First-principles data

WC-type ruthenium monoboride(11-20) surface, 5.7 Å thick layer | WC | workfunction 4.40 eV
VPt4Pd2 intermetallic in C2/m, (110)-oriented surface, 10.5 Å thick layer | rev-vdW-DF2 | workfunction 5.32 eV
Ti2Ir3Sn2 intermetallic in R3m, (11-20)-oriented surface, 4.4 Å thick layer | optB88-vdW | workfunction 4.40 eV
BaCu2Al intermetallic, film with its surfaces parallel to the (10-10) planes, roughly 7 angstroms thick, using the ordered phase's crystallographic axes, outermost copper atoms replaced by gold | LDA | workfunction 3.64 eV
ScCr2Ga4 intermetallic in I4/mmm, (101)-oriented surface, 7.8 Å thick layer | r²SCAN+rVV10 (remark: doubtful) | workfunction 4.79 eV
V2MoAu intermetallic in P4/mmm, (110)-oriented surface, 8.8 Å thick layer | GGA-PBEsol | workfunction 4.75 eV
Ca3Sn intermetallic in P63/mmc, (10-11)-oriented surface, 8.2 Å thick layer | SOGGA | workfunction 3.06 eV
BaAg2GaGe, (100) film, about 9 Å thick (on the ordered crystal's own axes), with Zn for the outermost Ag | HSE06 | workfunction 3.44 eV
thorium germanide Th2Ge, film with its surfaces parallel to the (101) planes, thickness ~12 Å, Sn replacing the outermost Ge atoms | GGA-PBEsol | workfunction 3.41 eV
PdHg intermetallic in P213, (001)-oriented surface, 7.8 Å thick layer | r²SCAN+D3(BJ)-ATM+SOC | workfunction 4.59 eV
Pt2PdNi4 intermetallic in R3m, (11-20)-oriented surface, 5.3 Å thick layer | r²SCAN | workfunction 4.73 eV
Ta2NbW5 intermetallic in I4/mmm, (100)-oriented surface, 9.0 Å thick layer | GGA-PBEsol | workfunction 4.78 eV